HCN adsorbed on Al/Co-terminated CoAl(110) precovered with 3.3 AlCl per nm², 0.91 nm² cell
functional: RPBE//rev-vdW-DF2
remark: the same calculation in rev-vdW-DF2 missed its lab check on clean surfaces
adsorbate binding energy (negative = attractive): -1.69 eV
change in adsorption energy relative to the clean surface (positive = weaker binding): -0.22 eV